r2SCAN gives Pd₂AsO₄ (space group P-1) a log moment slope with log volume of 1.58 and a hydrostatic bulk modulus of 49.0 GPa.

r2SCAN+U gives Co₃TeO₈ (space group R-3m) a log moment slope with log volume of 2.54 and a hydrostatic bulk modulus of 117 GPa.

r2SCAN gives Ti5Mn4Sn (space group P4/mmm) a log moment slope with log volume of 2.03 and a hydrostatic bulk modulus of 71.5 GPa.

r2SCAN predicts that La₃Zn₃Si (space group Imm2) has a log moment slope with log volume of 0.63 and a hydrostatic bulk modulus of 53.3 GPa.

r2SCAN+rVV10 predicts that CeSbTe (space group P4/nmm) has a log moment slope with log volume of 0.84 and a hydrostatic bulk modulus of 58.2 GPa.

r2SCAN gives GeV₄Se₄S₄ (space group F-43m) a log moment slope with log volume of 0.45 and a hydrostatic bulk modulus of 66.5 GPa.

r2SCAN+U predicts that Co2Fe3Sn(PO4)6 (space group P1) has a log moment slope with log volume of -0.16 and a hydrostatic bulk modulus of 115 GPa.

r2SCAN gives CuCr₅S₈ (space group F-43m) a log moment slope with log volume of 0.44 and a hydrostatic bulk modulus of 95.5 GPa.

r2SCAN gives Zr₃CoSi₃ (space group C2/m) a log moment slope with log volume of 2.44 and a hydrostatic bulk modulus of 156 GPa.

r2SCAN predicts that HfNiPt₆ (space group P4/mmm) has a log moment slope with log volume of 2.29 and a hydrostatic bulk modulus of 236 GPa.

r2SCAN gives C16 Zr₂Fe a log moment slope with log volume of 2.16 and a hydrostatic bulk modulus of 101 GPa.

r2SCAN predicts that V₂RuGa (space group Immm) has a log moment slope with log volume of 12.4 and a hydrostatic bulk modulus of 168 GPa.

r2SCAN predicts that TiFeCuGa (space group F-43m) has a log moment slope with log volume of 1.64 and a hydrostatic bulk modulus of 147 GPa.

r2SCAN gives CeRhSi2 (space group Cmcm) a log moment slope with log volume of 3.43 and a hydrostatic bulk modulus of 104 GPa.

r2SCAN gives TaNbCo2 (space group P21/m) a log moment slope with log volume of 4.36 and a hydrostatic bulk modulus of 203 GPa.

r2SCAN predicts that cubic Laves phase LuCo₂ has a log moment slope with log volume of 1.33 and a hydrostatic bulk modulus of 128 GPa.